We ran DD-PBE0 on HSE06 geometries on Mg on Si's site next to Sc on Si's site in 4H-SiC (P63mc) (4H polytype, charge +1, spin 2, on the hexagonal site of Si and the quasi-cubic site of Si, about Cs symmetry, nucleus: C with 3 Si at 1.85 to 1.86 Å and 1 Mg at 2.15 Å, 6.63 Å from the atom with the most spin) (remark: the ground state is unsure) and found that its A_iso(¹³C) is 8.99 MHz, its ¹³C anisotropic hyperfine parameter b (A∥ = a + 2b) is 9.02 MHz and its spin density integrated over the atom's Voronoi cell is 0.399 electrons. We ran PBEsol on HSE06 geometries on a Ni substitutional in cubic diamond (C) (charge -2, spin 1, about C3v symmetry, nucleus: C with 4 C at 1.52 to 1.55 Å, 3.97 Å from the atom with the most spin, mean of 3 alike) and found that its A_iso(¹³C) is 6.64 MHz, its ¹³C anisotropic hyperfine parameter b (A∥ = a + 2b) is 0.86 MHz and its spin density integrated over the atom's Voronoi cell is 0.012 electrons.